First-principles data

We ran rMS-RPBEl on Va_Au⁰ in Al2 Au1 Zr1 in P4/mmm (32-atom supercell, elemental reference states) (remark: doubtful: it includes the strain energy of another functional's geometry) and found that its defect formation energy is 2.75 eV.